Calculated properties

DFT-HSE06 run on Ga6N3P2As (Pm, No. 6), neutral vacant P site (site 1 of 2), supercell of 24 atoms finished: density of states within about 0.4 eV of the Fermi level = 0.095 states/eV per atom
optB88-vdW run on Pd2B (Pnnm), Ga substituting for B, 1 in 8 finished: density of states within about 0.4 eV of the Fermi level = 0.275 states/eV per atom